Computed values

* scission of the Si-N bond of Si(NHSiH3)F2-NHSiH3 (a Si3N4 model cluster) by HF2⁻ in aqueous solution, 3 further explicit waters, etchant at 1 mol/L, associative path: ωB97M-V/SMD//B3LYP-D4 (remark: this method missed its lab check; ωB97M-V's Si-N barriers are far below those from measured etch rates) gas-phase electronic part of the Gibbs energy barrier at 25 °C -81.5 kJ/mol, continuum solvation part of the Gibbs energy barrier at 25 °C 56.4 kJ/mol, zero-point part of the Gibbs energy barrier at 25 °C 5.8 kJ/mol, thermal enthalpy part of the Gibbs energy barrier at 25 °C 3.8 kJ/mol, entropic (-TΔS) part of the Gibbs energy barrier at 25 °C 44.2 kJ/mol
* In-Ga-Zn oxide (amorphous, 2:1:1 metal atomic ratio), O atom (bonded to 4 In at 2.13 to 2.40 Å), defect-free, quenched sample 7: HSE06 on r2SCAN geometries (remark: such values missed their lab check; a learned potential made the glass) quadrupole coupling C_Q of ¹⁷O 1.16 MHz
* amorphous In-Zn-O with In:Zn = 1:3, In atom (neighbours O at 2.10, 2.11, 2.16, 2.19 and 2.20 Å; nearest metal Zn at 2.95 Å), defect-free, quenched sample 1: HSE06 ΔSCF on r2SCAN geometries (remark: not checked against measurements; a learned potential made the glass) core-level In 3d binding-energy shift (relative to its element's mean in the defect-free film) 0.14 eV
* monoclinic HfO2(-111) hydroxylated to 2.3 bridged and 2.3 terminal OH groups/nm², I atom (bonded to Hf of the surface; accepting an H bond from O) of reacted HfI4 (split into HfI3 (on Hf and O) and I (on Hf)), coverage 0.76 per nm²: HSE06 ΔSCF on r2SCAN+rVV10 geometries (remark: its lab check passed, but had no case like this; other products may be lower) core-level I 3d5/2 binding energy (from the vacuum level of the adsorbate-free surface, calibrated to one measured line) 623.38 eV
* gaseous SiCl3(acac), name: (acetylacetonato)trichlorosilane: ωB97X-D3(BJ) Hirshfeld charge on the Si atom 0.38 e, least positive Hirshfeld charge on one Cl atom -0.22 e, most positive Hirshfeld charge on one Cl atom -0.14 e, Hirshfeld charge on the acetylacetonato ligand 0.14 e
* gas-phase ligand-exchange reaction Pt(CH2CHCH2)2 + SiH2Cl2 → Pt(CH2CHCH2)Cl + SiH2ClCH2CHCH2: r2SCAN-D4//ωB97X-D3(BJ) (remark: not checked against measurements) reaction enthalpy at 298 K 64.5 kJ/mol
* isolated neutral Pd–Ag atom pair, lowest electronic state found, spin-unrestricted: scalar-relativistic Hartree-Fock (remark: unlike r2SCAN's) net number of unpaired spins (0.45 Å apart) 7, net number of unpaired spins (0.5 Å apart) 7, net number of unpaired spins (1.2 Å apart) 3
* Al(CH3CH(CH2)CH3)3F* + RuF4* → Al(CH3CH(CH2)CH3)2F* + Ru(CH3CH(CH2)CH3)F4* on the Al-terminated RuAl(100) surface: harmonic transition-state theory on r2SCAN+rVV10//rev-vdW-DF2 (remark: the same calculation in rev-vdW-DF2 missed its lab check on barriers; the barrier may be too low, as DFT didn't follow the whole path) log10 of the forward rate constant in s⁻¹ (200 °C, per site at unit coverages) 1.0, log10 of the forward rate constant in s⁻¹ (300 °C, per site at unit coverages) 3.0, log10 of the forward rate constant in s⁻¹ (400 °C, per site at unit coverages) 4.4, log10 of the backward rate constant in s⁻¹ (300 °C, per site at unit coverages) 3.2
* the reaction Si(CH3)(N(C(CH3)(NCH3))(CH3))* → SiN(C(CH3)(NCH3))(CH3)* + CH3* on Ru(0001): optB88-vdW//rev-vdW-DF2 (remark: not checked against measurements) reaction energy (each species adsorbed separately) 0.42 eV
* adsorbate-free Pt (111) facet, C atom (in C9H9O3Ru; bonded to 2 H, C and Ru; C-C 1.44 Å, C-Ru 2.20 Å) of the adsorbed product of the step Ru(dmbd)(CO)3 → C9H9O3Ru* + H* (Ru(dmbd)(CO)3 dissociates at a C-H bond of one of the diene's methyls; dmbd = 2,3-dimethylbutadiene), coverage 0.94 per nm²: r2SCAN+rVV10 (remark: the program warned about the relaxation's electronic state; the product may have lower forms) bond length C-H 1.09 Å, height above the adsorbate-free surface's top heavy atom 3.3 Å
* aqueous conversion of [HfF3(OH)2(H2O)]⁻ (octahedral, singlet) to [HfF3(OH)2(H2O)2]⁻ (pentagonal bipyramidal, singlet), balanced by liquid water: ωB97M-V/SMD//B3LYP-D4 with 12 explicit outer waters and a learned potential's vibrations (remark: not checked against measurements; unsure by about 10 kJ/mol) standard Gibbs energy change at 25 °C 26.0 kJ/mol
* aqueous conversion of [In(C3H4N2)(H2O)5]³⁺ (octahedral, singlet, ligand bound by 1 ring N, protonated at ring N) to [In(C3H4N2)(H2O)6]³⁺ (pentagonal bipyramidal, singlet, ligand bound by 1 ring N, protonated at ring N), balanced by liquid water; ligand, in any protonation state: pyrazole: r2SCAN-D4/SMD//B3LYP-D4 with no outer waters (remark: not checked against measurements; a structure keeps a stray imaginary mode) standard Gibbs energy change at 25 °C 14.7 kJ/mol
* single N-for-O substitution in a low-density model of amorphous InGaZnO4 at 4.75 g/cm³, at an O site originally bonded to Ga at 1.83 Å, Ga at 1.85 Å, Zn at 1.90 Å, Fermi level at the conduction band minimum, against ½N2 and ½O2: r²SCAN (remark: a learned potential made the glass; not checked against measurements, and a related check on crystals missed; a single hole may be bound too weakly; one site in one model) formation energy (charge 0) 4.62 eV
* gas-phase reaction SnH2(CO) → SnH2 + CO: CCSD(T)//PBE0-D3(BJ) (remark: not checked against measurements) bond dissociation enthalpy at 298 K 36.9 kJ/mol
* c-CH2CHCHCH2CHCHCHCH/Cu(111): detailed balance with unit sticking on rev-vdW-DF2 (remark: this method missed its lab check on binding energies) log10 of the desorption rate constant in s⁻¹ (200 °C) 9.3, log10 of the desorption rate constant in s⁻¹ (300 °C) 10.7, log10 of the desorption rate constant in s⁻¹ (400 °C) 11.6
* N_O in amorphous In-Ga-Zn-O (In:Ga:Zn = 2:2:1), at an O site originally bonded to Ga at 1.83 Å, Ga at 1.99 Å, In at 2.14 Å: DD-PBE0 (remark: a learned potential made the glass; not checked against measurements, and a related check on crystals missed; one site in one model) transition level below conduction band (+1/-1) 1.36 eV, transition level above valence band (+1/-1) 2.01 eV
* isolated Sb atom on defective free-standing ML 1T-SnS2 (one V_S, upper S sublayer): HSE06+rVV10 on r2SCAN+rVV10 geometries (remark: the same calculation in r2SCAN+rVV10 missed its lab check) binding energy (at its deepest site, against the free atom, positive if bound) 2.57 eV, energy relative to the free atom (at the transition state for passing through) -0.29 eV, energy relative to an adatom on the pristine sheet (at its deepest site) -1.88 eV, energy relative to an adatom on the pristine sheet (at the transition state for passing through) 0.40 eV
* Mo (Im-3m, cubic), freestanding [110]-oriented nanowire, 0.6 nm in diameter,, 8 atoms per repeat: r²SCAN (remark: magnetic here, unlike the bulk, perhaps spuriously; functionals differ widely on its moments; another spin state competes) density of states at the Fermi level (broadened, with the Fermi level inside its gap) 0.475 states/(eV atom)
* a free-standing (110) film of 10 cation layers cut from rock salt (Fm-3m) MgO, at +2% biaxial strain, bare: LDA on r2SCAN+rVV10 geometries (remark: not checked against measurements) surface energy (mean of both faces, relative to the equally strained crystal) 2.48 J/m², energy relative to the bulk rock salt (Fm-3m) phase without strain 427.6 meV per cation, energy of the equally strained crystal that it was cut from relative to the bulk rock salt (Fm-3m) phase without strain 28.6 meV per cation, magnitude of the difference between its faces' vacuum levels 0.00 eV
* CHOH* dissociation into CH* and OH* on the Co/Si-terminated CoSi2(110) surface: optB88-vdW//rev-vdW-DF2 (remark: the same calculation in rev-vdW-DF2 missed its lab check) activation barrier from the adsorbed reactant 0.65 eV
* the gas-phase reaction P(OH)3 → P(OH)2 + OH: PBE0-D3(BJ) P-O distance to the leaving ligand in the reactant 1.645 Å, total Wiberg-Mayer bond order to the leaving ligand 0.82, relaxed force constant of the bond that breaks 402 N/m, Bader charge on the leaving ligand in the reactant -0.77 e, electronic dissociation energy to unrelaxed fragments 439 kJ/mol
* ionizing collision of an electron with a free SnF(OH)2 molecule producing Sn(OH)2 + F⁺ + 2e: ωB97M-V//ωB97X-D3(BJ) (remark: not checked against measurements) thermochemical threshold energy at 0 K 20.31 eV
* a single Al adatom on TiN(111), with a full layer of O in the places of the next N, unreacted with the surface: PBEsol (remark: the same calculation in r2SCAN+rVV10 missed its lab check; an idealized termination) binding energy against the free atom (positive if bound) 3.74 eV
* gaseous RhH3, name: rhodium trihydride: binary-encounter-Bethe (BEB) theory on Hartree-Fock orbitals with an ωB97M-V threshold (remark: not checked against measurements; Hartree-Fock's electronic state may differ from DFT's) peak total electron-impact ionization cross section 7.39 Å², electron energy at the peak of the ionization cross section 74 eV
* reaction Ni(cyclo[CCHCHCHCH])(Cp)* → Ni(Cp)* + cyclo[CCHCHCHCH]* on Ni-terminated δ-Ni2Si(100) (axes b < a < c): harmonic transition-state theory on rev-vdW-DF2 (remark: this method missed its lab check on barriers) log10 of the forward rate constant in s⁻¹ (200 °C) 7.0, log10 of the forward rate constant in s⁻¹ (300 °C) 8.1, log10 of the forward rate constant in s⁻¹ (400 °C) 8.8, log10 of the backward rate constant in s⁻¹ (300 °C, per site at unit coverages) 12.9
* CoCl2(10-14) + 1 CoCl2 unit, reaction Co(Me2amd)* + Cl* + H(Me2amd)(g) → Co(Me2amd)2* + HCl(g) (Me2amd = N,N'-dimethylacetamidinate) at the added Co atom (originally bonded to 4 Cl), 1.49 nm² cell: r2SCAN+rVV10 (remark: not checked against measurements; another spin state is close in energy) reaction energy of the ligand's uptake -0.13 eV
* 2H-WSe2, N–vacancy defect pair (N(Se)–V(Se)), 2H polytype, at the measured lattice, charge +1, atom: W with 1 N at 1.95 Å and 4 Se at 2.50 to 2.51 Å, 1.9 Å from the defect: HSE06 ΔSCF on r2SCAN geometries (remark: such values missed their lab check, which had only other elements) core-level W 4f binding-energy shift (relative to the perfect crystal) 0.73 eV
* H on O's site in a stack of monoclinic ZrO2(010) between TiN(001) electrodes with 5.5 more O per nm², 2.0 Å from the electrode's outer plane at interface 1, at a site bonded to 1 Ti + 2 Zr, 9.2×10¹³ per cm²: r²SCAN (remark: one site in one model; the defect moves or rebonds away from this site; includes another atom's leaving its site; includes a wider rearrangement of the stack; not checked against measurements) formation energy at the electrode's Fermi level (against H2 molecules and O2 molecules) 1.75 eV
* SiO2 (amorphous, dried, strained and exposed Si, free OH: 1.4/nm²), N atom (in C2H6N; bonded to 2 C, and to Si of the surface) of reacted Ta(NMe2)5 (split into C8H24N4Ta (on O) and C2H6N (on Si)), coverage 0.69 per nm²: PBEsol ΔSCF on r2SCAN+rVV10 geometries (remark: not checked against measurements; one small patch, and a learned potential made the glass; the surface is metastable, as it has a lower form; other products may be lower) core-level N 1s binding-energy shift (relative to N bonded to 2 C and Ta in gaseous Ta(NMe2)5, the mean over its unlike such atoms) 1.59 eV
* HfO2:(Lu,Ta) in the polar Pca2₁ phase, on 6.25% and 6.25% of cation sites respectively, stress-free, one quasi-random Hf28Lu2Ta2O64 cell, single domain, axis 1 the long one and 3 along the polarization as counted from fluorite: PBEsol (remark: not checked against measurements) piezoelectric constant d33 -2.0 pm/V, piezoelectric constant d31 -2.9 pm/V, piezoelectric constant d32 -1.8 pm/V, piezoelectric constant d15 -2.5 pm/V, piezoelectric constant d24 7.9 pm/V, piezoelectric constant d33,f of a clamped film (along c) -3.46 pm/V
* gas-phase ligand-exchange intermediate (reactants WBr5 + BH3, products WHBr4 + BH2Br), doublet, with both the old and the new bonds: ωB97X-D3(BJ) entropy at 298 K and 1 bar relative to the separated reactants -156.1 J/(mol K), W-B distance (additional bond between the two reactants) 2.68 Å, W-B Mayer bond order (additional bond between the two reactants) 0.21, total Hirshfeld charge on the first reactant's atoms 0.17 e, net spin population on the first reactant's atoms 1.00
* octafluorocyclobutane adsorbed on bare α-Al2O3(0001), coverage 0.73 per nm², intact: r2SCAN+rVV10 deformation energy of the surface 0.06 eV, deformation energy of the adsorbate 0.07 eV, interaction energy of the deformed adsorbate and surface -0.81 eV, nonlocal dispersion term of the adsorption energy -0.33 eV